{"formula": "CO adsorbed on zinc-blende ZnS(110), with one H2S for each top Zn, a third of them split into SH and H", "case": "coverage 0.82 per nm², intact", "xc": "r2SCAN+rVV10", "remark": "the surface is metastable, as it has a lower form", "total Bader charge summed over the adsorbate atoms, net of nuclear charge [e]": -0.01, "adsorption-induced vacuum level shift [eV]": -0.01}
{"formula": "I transfer to the surface (SiH2I2* → SiH2I* + I*) on the Si-terminated (112) slab of tetragonal MoSi2 with a preadsorbed Cl layer of 8.1 atoms nm⁻²", "case": "in-plane cell area 1.24 nm²", "xc": "r2SCAN+rVV10//rev-vdW-DF2", "remark": "the same calculation in rev-vdW-DF2 missed its lab check on clean surfaces' barriers; the surface itself rearranges; the layer rearranges into a higher form than its reference, and a lower one may exist; the layer rearranges into a lower form than its reference; the layer has a lower arrangement that the search missed; may include a further rebuilding of the surface; the barrier may be too low, as DFT didn't follow the whole path", "reverse activation energy relative to the separately adsorbed products [eV]": 1.25}